First-principles data

Compound; Symmetry; Theory; Result
silver lead plutonium oxide (AgPbPuO5); C2/c; r2SCAN+U; "average QTAIM atomic volume of Ag 20.6 Å3; average QTAIM atomic volume of Pb 23.6 Å3; average QTAIM atomic volume of Pu 13.3 Å3; average QTAIM atomic volume of O 14.8 Å3"
Sc-Fe-Zn compound Sc3Fe8Zn; R3m; DFT (r2SCAN); "average QTAIM atomic volume of Sc 10.9 Å3; average QTAIM atomic volume of Fe 15.3 Å3; average QTAIM atomic volume of Zn 15.8 Å3"
barium magnesium oxide (BaMgO2); P3121; DFT (r2SCAN); "average QTAIM atomic volume of Ba 25.3 Å3; average QTAIM atomic volume of Mg 5.1 Å3; average QTAIM atomic volume of O 18.7 Å3"
La-Cu-Bi compound La2CuBi4; P-4m2; r2SCAN+rVV10; "average QTAIM atomic volume of La 23.8 Å3; average QTAIM atomic volume of Cu 16.6 Å3; average QTAIM atomic volume of Bi 35.6 Å3"
As3SI7; Cm; r2SCAN+rVV10; "average QTAIM atomic volume of As 18.7 Å3; average QTAIM atomic volume of S 29.9 Å3; average QTAIM atomic volume of I 42.6 Å3"
rubidium actinium neptunium sulfide (Rb2Ac2NpS6); C2/m; r2SCAN+rVV10; "average QTAIM atomic volume of Rb 29.6 Å3; average QTAIM atomic volume of Ac 25.4 Å3; average QTAIM atomic volume of Np 19.5 Å3; average QTAIM atomic volume of S 36.4 Å3"
potassium cadmium arsenide (KCd4As3); R-3m; r2SCAN+rVV10; "average QTAIM atomic volume of K 21.2 Å3; average QTAIM atomic volume of Cd 22.7 Å3; average QTAIM atomic volume of As 31.6 Å3"
Ho4OsBr4; C2/c; r2SCAN+rVV10; "average QTAIM atomic volume of Ho 17.9 Å3; average QTAIM atomic volume of Os 34.0 Å3; average QTAIM atomic volume of Br 34.0 Å3"
calcium bismuth oxide (Ca4Bi2O9); P21/c; DFT (r2SCAN); "average QTAIM atomic volume of Ca 11.9 Å3; average QTAIM atomic volume of Bi 12.7 Å3; average QTAIM atomic volume of O 14.8 Å3"
La4GeSi; C2/c; DFT (r2SCAN); "average QTAIM atomic volume of La 29.3 Å3; average QTAIM atomic volume of Ge 30.0 Å3; average QTAIM atomic volume of Si 34.2 Å3"
Ru-Pd-Ga compound RuPdGa2; Fm-3m; DFT (r2SCAN); "average QTAIM atomic volume of Ru 16.9 Å3; average QTAIM atomic volume of Pd 16.0 Å3; average QTAIM atomic volume of Ga 11.3 Å3"
Sr-Mg-In compound SrMg5In2; Immm; DFT (r2SCAN); "average QTAIM atomic volume of Sr 23.3 Å3; average QTAIM atomic volume of Mg 14.1 Å3; average QTAIM atomic volume of In 59.8 Å3"